Simulation summary

We ran r²SCAN+rVV10 on the WSe2/PbBi2Te4 vdW heterojunction and found that its interface dipole energy is -0.018 eV.

We ran r²SCAN+rVV10 on Ag (111) (Fm-3m) grown on SiO2 (101) (I-42d) and found that its interface dipole potential is -1.14 eV.

We ran r²SCAN+rVV10 on the HfS3/BiOI vdW heterojunction and found that its interface dipole energy is -0.002 eV.

We ran r²SCAN+rVV10 on Ni3Sn4 (100) (C2/m) grown on Sr2Ge (001) (Pnma) and found that its interface dipole potential is 2.00 eV.